{"compound": "ScTiSb", "space_group": "I4/mmm", "method": "r2SCAN+rVV10", "enthalpy of formation [eV atom⁻¹]": -0.82}